Calculated properties

| Formula | Symmetry | System | Functional | Remark | Result |
|---|---|---|---|---|---|
| amorphous InGaZnO_x (In/Ga/Zn molar ratio 1/1/4) | - | O atom (bonded to 4 Zn; 2.78 Å from the defect) at an O vacancy holding one H (charge -1; as H on metal; the missing O was bonded to 1 In, 1 Ga and 2 Zn; nearest metals Ga at 1.9 Å, Zn at 2.1 Å, In at 2.4 Å, Zn at 2.6 Å and In at 3.3 Å) | r²SCAN | not checked against measurements; a learned potential made the glass; it may ionize in a larger cell; metals trap two of the electrons, and in HSE06 such forms are almost never as stable as charge +1; without the cell's charged background, about 0.2 eV higher per unit of positive charge; with the core hole its sign may differ | initial-state O 1s binding-energy shift (relative to its element's mean in the defect-free film) 0.05 eV; initial-state O 1s binding-energy shift (relative to the same atom without the defect) 0.10 eV |
| clean Ru(0001) | - | gain peak (mostly the C-H stretch of CH3 bonded to C; the lower in wavenumber of 2 such) in the infrared difference spectrum (after less before, reacting groups only, field normal to the surface, 20 cm-1 line width) of the step Cu(acac)2 → Cu(acac)* + acac*, lateral cell size 1.0 nm² | r²SCAN+rVV10 | such values missed their lab check in r2SCAN+rVV10; the product may have lower forms | harmonic wavenumber 2688 cm-1 |
| gaseous InMe2(dmae) | - | name: (2-dimethylaminoethoxo)dimethylindium | binary-encounter-Bethe (BEB) theory on G0W0 levels//ωB97X-D3(BJ) | not checked against measurements | electron energy at the peak of the ionization cross section 76 eV |
| cubic AlSb | F-43m | Al PKA, primary knock-on atom with 4 bonds to Sb, initial velocity along [0.27 -0.77 1], 48° from head-on with a bonded neighbor, aimed 1.1 Å wide of the Al atom 4.2 Å ahead, 144-atom system at 0 K | r²SCAN molecular dynamics | - | greatest kinetic energy of any other atom (after a recoil of 6.91 eV) 0.8 eV; greatest kinetic energy of any other atom (after a recoil of 8.29 eV) 0.8 eV; greatest kinetic energy of any other atom (after a recoil of 9.09 eV) 0.9 eV; greatest kinetic energy of any other atom (after a recoil of 9.95 eV) 0.6 eV |
| reactant complex of the gas-phase ligand exchange V(N(CH3)2)4 + AlCl3 → V(N(CH3)2)3Cl + Al(N(CH3)2)Cl2 | - | S = 1/2 | PW6B95-D3(BJ)//ωB97X-D3(BJ) | not checked against measurements | enthalpy at 298 K relative to the separated reactants -183.3 kJ/mol |
| cubic Ag | Fm-3m | Ni diffusion by exchange with a vacancy, replacing silver, with a silver-site vacancy as its partner | r²SCAN | - | Bader charge of Ni (in the lowest state) 0.06 e; magnetic moment of Ni (in the lowest state) 0 μB; relaxation volume (in the lowest state) -12.8 Å³; shortest Ni-Ag distance (in the lowest state) 2.83 Å |
| Ta adatom on bare ZrN(100) | - | - | transition-state theory on RPBE with r²SCAN+rVV10's prefactor | the same calculation in r2SCAN+rVV10 missed its lab check on barriers; the program warned about an electronic state | rate per path of hopping in the easiest direction (25 °C) 1e-05 s⁻¹; rate per path of hopping in the easiest direction (100 °C) 0.030 s⁻¹; rate per path of hopping in the easiest direction (250 °C) 280 s⁻¹; rate per path of hopping in the easiest direction (400 °C) 44000 s⁻¹ |
| amorphous InGaZnO_x (In/Ga/Zn molar ratio 1/4/1) | - | O atom (bonded to 1 In and 2 Ga at 1.83 to 2.13 Å), undefected host, quenched structure no. 6 | HSE06 on r²SCAN geometries | such values missed their lab check; a learned potential made the glass | quadrupole coupling C_Q of ¹⁷O 5.23 MHz |
| CuAu-type In0.5Ga0.5As | - | Be replacing Ga paired with H at an interstitial site, In and Ga in alternate (001) planes (the real alloy is mostly random), charge 0, Cs symmetry, local vibrational mode: the 6th highest of 6 | r²SCAN | the cell may be too small; may lie within the host's longitudinal optical band | harmonic wavenumber 279 cm-1 |
| layer of (100)-oriented o-Hf0.5Zr0.5O2 with an amorphous SiO2 underlayer | - | Hf atom (bonded to 7 O at 1.98 to 2.68 Å and 1 H at 2.04 Å; bonded to the added H; 0.8 Å into the orthorhombic Hf0.5Zr0.5O2 from the interface) at an O vacancy with added H (charge +1; 0.8 Å into the orthorhombic Hf0.5Zr0.5O2 from the interface) in a stack | HSE06 ΔSCF | atoms' shifts narrowly missed their lab check; one small model of the interface; the alloy is an ordered stand-in; the frozen core made Hf's shifts 21% too large in test molecules | core-level Hf 4f binding-energy shift (relative to the same atom without the defect) 0.44 eV |
| a-InGaO (In:Ga = 1:1) | - | In atom (with a share of the trapped electrons; neighbours O at 2.11, 2.14, 2.28, 2.29 and 2.47 Å; nearest metal Ga at 2.69 Å; 2.0 Å from the defect) at an O vacancy holding one H (charge -1; as H on metal; the missing O was bonded to 3 In and 1 Ga; nearest metals Ga at 1.7 Å, In at 2.0 Å, In at 2.4 Å, In at 2.7 Å and In at 2.9 Å) | HSE06 ΔSCF on r²SCAN geometries | not checked against measurements; a learned potential made the glass; the structure isn't a minimum in HSE06; it may ionize in a larger cell; metals trap two of the electrons, and in HSE06 such forms are almost never as stable as charge +1; without the cell's charged background, about 0.2 eV higher per unit of positive charge | core-level In 3d binding-energy shift (relative to its element's mean in the defect-free film) -1.00 eV |
| MgO | - | B replacing Mg paired with N replacing O, charge -1, spin 1/2, about Cs symmetry, nucleus: O with 5 Mg at 1.95 to 2.05 Å, 2.81 Å from the atom with the most spin | HSE | this charge is never the stable one | isotropic ¹⁷O hyperfine coupling a -32.0 MHz; axial ¹⁷O hyperfine coupling b (A∥ = a + 2b) -4.26 MHz; quadrupole coupling eQVzz/h of ¹⁷O 1.71 MHz; field-gradient asymmetry η 0.19; net spin on the atom (in its Voronoi cell) 0.036 electrons; net s spin on the atom (in its PAW sphere) 0.004 electrons |
| MnCl2 (10-14) | - | reaction Mn(OH)2* → Mn vacancy + Mn(OH)2(g) at a top Mn atom (originally bonded to 5 Cl), lateral cell area of 1.58 nm² | ωB97M-V//r²SCAN+rVV10 | not checked against measurements | desorption energy of the etch product 4.11 eV |
| a-As2Se3 | - | reaction Se-Se + H2 → Se-H + H-Se of one molecule with one Se-Se bond, at the bond with the lowest TS energy found | rev-vdW-DF2 on r²SCAN+rVV10 geometries | barely checked against measurements; a learned potential made the glass; probably about 0.2 eV too low, to judge by coupled cluster on molecules | activation barrier (from the molecule's lowest state beside the bond) 1.14 eV |
| decomposition of surface-bound N2O to surface-bound N2 and O on Rh(111) with 9.9 coadsorbed CO per nm² | - | simulation cell of 1.01 nm² in the surface plane | optB88-vdW//rev-vdW-DF2 | not checked against measurements | reaction energy (each species adsorbed separately) -1.89 eV |
| thermal ALD, NiCp2/H2O, Ni on Ni(111) | - | doses: 10 Pa for 2 s then 100 Pa for 10 s, with 5 s purges | a mean-field microkinetic model on optB88-vdW//rev-vdW-DF2 (worse than guessing on published processes) | this model missed its lab check; the model has no sink for the precursor's carbon, so any that stays limits growth; self-limited growth | net Ni growth per cycle (300 °C) 1.8 atoms/nm²; net Ni growth per cycle (400 °C) 2.1 atoms/nm² |
| HfO2 | Pca21 | Sr on Hf's site, charge -1, spin 1/2, about C1 symmetry, nucleus: Hf with 7 O at 2.02 to 2.27 Å, 4.0 Å from the atom with the most spin | DD-PBE0 on HSE06 geometries | this charge is never the stable one; the electron may be partly the host's own; the isotropic part lacks core polarization | isotropic ¹⁷⁷Hf hyperfine coupling a 16.9 MHz; axial ¹⁷⁷Hf hyperfine coupling b (A∥ = a + 2b) 4.90 MHz |
| thermal ALD of NiSi on Ni/Si-terminated NiSi(010) (axes b < a < c) from Ni(acac)2, then Si2Cl6, then H2 | - | doses: 10 Pa for 2 s then 100 Pa for 10 s then 100 Pa for 10 s, with 5 s purges, acac: acetylacetonate | a mean-field microkinetic model on RPBE//rev-vdW-DF2 (worse than guessing on published processes) | this model missed its lab check; may include a sideways shift of the top layer, which this method favours; the precursor already loosens a ligand as it lands; the model has no sink for the precursor's carbon, so any that stays limits growth; saturation is unsure, as dense layers rebuild the surface; no growth of NiSi, with solid SiO2 favoured; that may be false, as this functional puts deposition too far uphill | net Ni growth per cycle (100 °C) 0.0072 atoms/nm²; net Si growth per cycle (100 °C) 0.00 atoms/nm²; net Ni growth per cycle (200 °C) 0.00 atoms/nm²; net Si growth per cycle (200 °C) 0.00 atoms/nm²; net Ni growth per cycle (300 °C) 0.00 atoms/nm²; net Si growth per cycle (300 °C) 0.00 atoms/nm² |
| OH-terminated amorphous SiO2 (4.1 OH nm⁻²) | - | loss peak (mostly the O-H stretch of hydrogen-bonded OH bonded to Mo and Si) in the infrared difference spectrum (after less before, reacting groups only, field normal to the surface, 20 cm-1 line width) of the step O-H* + O-MoOCl3* → (O)2MoOCl2* + HCl (earlier: MoOCl4 binds at O-H and loses Cl as HCl), lateral cell size 1.5 nm² | r²SCAN+rVV10 | such values missed their lab check in r2SCAN+rVV10; one small patch, and a learned potential made the glass; the product may have lower forms | harmonic wavenumber 3478 cm-1 |
| interstitial hydrogen near the HfO2/Ge(001) heterointerface | - | 0.4 Å into the Ge from interface 2, the lower (001) face of Ge against HfO2, bonded to 1 O at charge +1, bonded to 1 O at charge -1 | TASK | one site in one model; includes a wider rearrangement of the stack; the H stays a proton, with its electrons on the stack's own atoms; its depth differs with its charge; the same calculation in HSE06 missed its lab check | transition level above valence band of Ge (+1/-1) 0.72 eV |
| Zn_3 on bare Ge(100)-p(2×2) with tilted (buckled) dimers | - | most stable structure located, not reacted with the substrate | GGA-PBEsol | the same calculation in r2SCAN+rVV10 missed its lab check; may include a change of the surface itself | binding energy per atom against isolated adatoms (positive if bound) 0.26 eV; energy to detach one atom as an isolated adatom 0.42 eV; energy per atom relative to the bulk metal 0.25 eV; binding energy per atom against free atoms (positive if bound) 1.33 eV |
| the aqueous cleavage of the Ge-O bond of Ge(GeH3)(OH)2-OGeH3 (a cluster model of germanium's native oxide) by OH⁻ | - | 3 further explicit waters, etchant at 1 mol/L, associative path | B3LYP-D4/C-PCM | this method missed its lab check | Gibbs energy rise at 25 °C (between the two points that set ωB97M-V's barrier) 38.1 kJ/mol |
| Al2O3/Al0.25Ga0.75N(0001) interface with a nearby nitrogen vacancy | - | 6.1 Å into the Al0.25Ga0.75N from interface 2, the N face, (000-1), of Al0.25Ga0.75N against Al2O3, total charge +1, reaction: the N vacancy + H2 → 2 H on its cations | HSE06 + transition-state theory with a kT/h prefactor | one path at one site in one model; the H2 is bound to the site; more than one step, with one saddle converged; not checked against measurements | log10 of the zero-point-corrected reverse rate per second (at 125 °C) -11.0; log10 of the zero-point-corrected reverse rate per second (at 400 °C) -1.0 |
| interstitial H in amorphous In-Ta oxide (In:Ta = 5:1) | - | - | HSE06 (relaxed in HSE06) | a learned potential made the glass; probably too shallow; leaves out levels buried in the valence band | standard deviation over sites of the filled Kohn-Sham level of H (charge -1) 0.21 eV |
| homogeneous gas reaction in which HfHI3 and AlH3 swap ligands to yield HfH2I2 and AlH2I | - | - | PBE0-D3(BJ)//ωB97X-D3(BJ) | not checked against measurements | reaction enthalpy at 298 K 47.4 kJ/mol |
| chd adsorbed on Mo(110) precovered with 2.3 (EtCp) per nm² | - | 1.75 nm² cell, chd: 1,3-cyclohexadiene | rev-vdW-DF2 | - | shortest bond from adsorbate C to surface Mo 2.21 Å; shortest bond from adsorbate H to surface Mo 2.05 Å; longest C-C bond length within the adsorbate 1.53 Å |
| tmeda adsorbed on Al-terminated Ni2Al3(10-11) | - | tmeda: tetramethylethylenediamine | rev-vdW-DF2 | this method missed its lab check | adsorption energy (negative if bound) -1.65 eV; formation energy (against CH4(g), NH3(g) and H2(g)) 4.09 eV |
| adsorbate-free Si(001)-(2x1) | - | band of the scissor of SiH2 bonded to Cl and Ge (one mode per cell) at the reacting site after the step SiH3Cl(g) → SiH2Cl* + H* (at the two atoms of one dimer (bare Si and bare Ge)), lateral cell size 2.4 nm² | r²SCAN+rVV10 | not checked against measurements; the product may have lower forms | infrared intensity (per cell, field normal to the surface) 25 km/mol |
| HfO2:(La,V) in the polar Pca2₁ phase, on 9.38% and 9.38% of cation sites respectively | - | fully relaxed, one Hf26La3V3O64 special quasirandom structure (SQS), single-domain, x_1 along the long axis and x_3 along P, with P referenced to fluorite | r²SCAN+rVV10 | not checked against measurements; the polar phase is strongly distorted | piezoelectric constant e33 -2.35 C/m²; piezoelectric constant e31 -4.62 C/m²; piezoelectric constant e32 -2.59 C/m²; piezoelectric constant e15 -0.51 C/m²; piezoelectric constant e24 0.71 C/m² |
| ordered Hf0.5Zr0.5O2 | Pc | La replacing Zr paired with Sc replacing Hf, ordered alloy, ground-state structure in each charge state | DD-r²SCAN | not checked against measurements | relaxation volume (charge 0) 12.8 Å³; slope of the formation energy with tensile biaxial strain in the (001) plane (charge 0) -197 meV/%; slope of the formation energy with tensile strain under uniaxial stress along [100] (charge 0) -76 meV/% |
| the gas-phase dissociative electron attachment e⁻ + MoCl2(NCMe)2 → MoCl(NCMe)2 + Cl⁻ | - | NCMe: acetonitrile | PBE0-D3(BJ)//ωB97X-D3(BJ) | not checked against measurements | thermochemical threshold energy at 0 K -0.62 eV |
| wurtzite BeO | P63mc | B replacing Be paired with F replacing O, charge state +1, Cs symmetry | RPBE at r²SCAN's lattice | - | mean distance from B to 3 O neighbours (for the defect's B) 1.506 Å; mean distance from F to 3 Be neighbours (for the defect's F) 1.668 Å |